Calculated properties

According to GGA-PBEsol, the band of the Si-O stretch of OH bonded to Si (mixed with the motion of the slab's own bonds; the higher in wavenumber of 2 such; 2 modes per cell) at the reacting site after the step O-SiMe3* + AlMe3 → O-AlMe2* + SiMe4 (earlier: SiMe3(NMe2) binds at O-H and loses NMe2 as HNMe2) on low-cristobalite SiO₂(101) (single-silanol coverage: 4.9 nm⁻²) (1.6 nm² surface cell) (remark: such values missed their lab check in r2SCAN+rVV10; the product may have lower forms) has an intensity-weighted band center in the harmonic approximation of 962 cm⁻¹.

At the PBE0-D3(BJ) on r2SCAN+rVV10 geometries level, one triplet O2 molecule in amorphous phase of SnO₂ (most stable site in a single supercell, center 2.16 Å from the nearest unperturbed host atom, shortest guest–host distance d(O–O) = 2.27 Å) (remark: not checked against measurements; a learned potential made the glass; the search can miss sites where the gas takes an electron or reacts) shows a solution energy (relative to the free gas, negative if bound) of 2.03 eV.

According to PBEsol on r2SCAN geometries, Zn in solid solution in Ti₂N (#136) (chemical potentials bounded by the elemental phases or spontaneous vacancy formation, competing compounds not considered) (remark: not checked against measurements) has a Ti-rich equilibrium activation enthalpy of interstitial diffusion, with its most stable site as the zero of energy of 0.74 eV and a N-rich equilibrium activation enthalpy of interstitial diffusion, with its most stable site as the zero of energy of 2.91 eV.

At the GGA-PBEsol level, an α-In2Se3-type monolayer of AlGaSe3 (Se-Al-Se-Ga-Se from the bottom) (the polar form is the one with its fourfold metal below, in a form with sixfold metals and the middle anion off-centre, on the polar form's lattice) (remark: not checked against measurements) shows an energy relative to the polar phase of -88.91 meV per 5-atom cell.

At the r2SCAN+rVV10 level, the reaction Hf-O + HBr → Hf-Br + H-O of one molecule with one Hf-O bond in amorphous phase of HfSiO₄ (a single typical 2.17 Å bond between the attacked Hf (bound to 6 O) and the leaving O (bound to 3 Hf, angles to the bond 104° and 121°)) (remark: this method missed its lab check on reaction energies; a learned potential made the glass; other bonds change too; the search is unsure in glasses with a metal; the molecule falls apart with no barrier) shows a reaction Gibbs energy at 25 °C and 1 bar partial pressure of each gas of 1.14 eV, a reaction Gibbs energy at 400 °C and 1 bar partial pressure of each gas of 1.75 eV and a reaction Gibbs energy at 900 °C and 1 bar partial pressure of each gas of 2.53 eV.

At the HSE06 hybrid DFT level, F on O's site next to Zr on Al's site in α-Al2O3 (R-3c) (charge -1, spin 1/2, about C1 symmetry, nucleus: O with 4 Al at 1.86 to 1.99 Å, 3.27 Å from the atom with the most spin) shows a net p-electron spin within the atom's projector augmented-wave sphere of 0.009 electrons.

According to optB88-vdW on rev-vdW-DF2 geometries, an ordered monolayer of the sulfonic acid C8H18O3S (R-SO3H → RSO3* + H*, R = octyl, H* on a surface anion) on bare tetragonal SrTiO3(001), SrO-ended (remark: this kind of calculation missed its lab check) has a most stable coverage by energy per molecule (among 2.2, 3.3 and 4.95) of 2.20 molecules/nm².

At the PBEsol on r2SCAN+rVV10 geometries level, a (111) rs-MgO/rs-CaO SL (period of 3 + 1 cation planes, relaxed to zero stress, R3̄m, pseudocubic frame with a ≤ b ≤ c) (remark: not checked against measurements) shows a mean Z*aa(Mg) of 2.04 e, a ⟨Z*bb⟩ of Mg of 2.04 e, an avg. Mg Born effective charge (BEC, cc component) of 2.04 e, a mean Z*aa(Ca) of 2.27 e, a ⟨Z*bb⟩ of Ca of 2.27 e and an avg. Ca Born effective charge (BEC, cc component) of 2.27 e.

At the HSE06//r2SCAN+rVV10 level, the removal of one surface atom as NH3(g) on initially adsorbate-free β-Si₃N₄(0001) surface in a rearranged configuration, carrying adsorbed H at 9.3/nm² (1.50 nm² supercell) (remark: not checked against measurements; a rebuilt layer, which a real surface needn't reach; an upper bound) shows an E_rem, lowest value among the sites found, any ligands sourced from the surface of 5.18 eV.

According to HSE06 on r2SCAN geometries, a Ga atom (bonded to 4 O; 4.00 Å from the defect) at an O vacancy (charge +2; the missing O was bonded to 3 Ga; nearest metals Ga at 1.4 Å, Ga at 2.2 Å, Ga at 2.4 Å, Ga at 3.4 Å and Ga at 3.5 Å) in a-InGaO (In:Ga = 1:5) (remark: such values missed their lab check; a learned potential made the glass; the structure isn't a minimum in HSE06; includes a lasting rearrangement of the glass) has a C_Q (e²qQ/h) of ⁷¹Ga of 29.1 MHz.

At the ωB97M-V//ωB97X-D3(BJ) level, the vapor-phase oxidative addition (OA) step PtCl₂(CO)₂ + GeH₄ → PtH(GeH₃)Cl₂(CO)₂ shows a κ_Eckart (highest TS, 100 °C) of 1, a κ_Eckart (highest TS, 200 °C) of 1, a κ_Eckart (highest TS, 300 °C) of 1 and a κ_Eckart (highest TS, 400 °C) of 1.

According to PBE0-D3(BJ)//ωB97X-D3(BJ), the gas-phase dissociative ionization e⁻ + V(NtBu)I3 → V(NtBu)I2 + I⁺ + 2 e⁻ (remark: not checked against measurements; the double hybrid and the other functionals disagree; includes a large, rough spin-orbit shift) has a thermochemical threshold at 0 K of 12.53 eV.

At the HSE06 hybrid DFT level, P on Si's site next to Sc on Si's site in 4H-SiC (P63mc) (4H polytype, charge +1, spin 1/2, on the quasi-cubic site of Si and the quasi-cubic site of Si, about C1 symmetry, nucleus: Sc with 5 C at 2.09 to 2.93 Å, part of the defect, 2.15 Å from the atom with the most spin) shows a site spin magnetisation (Voronoi-cell integration) of 0.103 electrons, a s-projected spin magnetization within the atom's PAW sphere of 0.003 electrons, a net p-electron spin within the atom's projector augmented-wave sphere of 0.031 electrons and a d-orbital spin population in the atom's PAW sphere of 0.104 electrons.

At the r2SCAN ΔSCF level, an In atom (with a share of the trapped electrons; neighbours O at 2.11, 2.12 and 2.23 Å; H at 1.80 Å; nearest metal In at 2.99 Å; 1.53 Å from the defect) at an O vacancy holding one H (charge -1; as H on metal; the missing O was bonded to 4 In; nearest metals In at 1.5 Å, In at 2.1 Å, In at 2.2 Å, In at 2.5 Å and Zn at 3.7 Å) in amorphous 5:1:6 indium-gallium-zinc oxide (remark: not checked against measurements; a learned potential made the glass; it may ionize in a larger cell; metals trap two of the electrons, and in HSE06 such forms are almost never as stable as charge +1; without the cell's charged background, about 0.2 eV higher per unit of positive charge) shows a XPS chemical shift ΔEb of the In 3d level relative to its mean in the defect-free film of -0.56 eV.

According to rev-vdW-DF2, the reaction 3 Zr(CH3O)(MeCp)2(CH3)(g) + 2 SiCl4(g) → ZrSi2(s) + 2 ZrCl4(g) + 6 cyclo[C(CH2)CHCHCHCH](g) + 3/2 C2H2(g) + 3 CO(g) + 21/2 H2(g) (remark: this method missed its lab check, putting depositions too far uphill) has an electronic energy of reaction of 21.37 eV, a free energy of reaction, ΔGr, at 200 °C and a partial pressure of 1 bar for each gas of 6.56 eV, a free energy of reaction, ΔGr, at 300 °C and a partial pressure of 1 bar for each gas of 4.05 eV and a free energy of reaction, ΔGr, at 400 °C and a partial pressure of 1 bar for each gas of 1.52 eV.

According to harmonic transition-state theory on optB88-vdW//rev-vdW-DF2, the reaction H₂O* → OH* + H* on Ru(0001) precovered with 2.9 TMM per nm² (1.02 nm² cell, tmm: trimethylenemethane) (remark: the same calculation in rev-vdW-DF2 missed its lab check on clean surfaces' barriers) has a log10 of the rate constant of the forward reaction in s⁻¹ at 200 °C of 4.5, a log10 of the rate constant of the forward reaction in s⁻¹ at 300 °C of 5.4, a log10 of the rate constant of the forward reaction in s⁻¹ at 400 °C of 6.1, a base-10 logarithm of the per-site reverse rate constant in s⁻¹ at 300 °C and unit coverages of 4.0 and a log10 of the reactive sticking coefficient at 300 °C, neglecting site blocking by the layer of -6.1.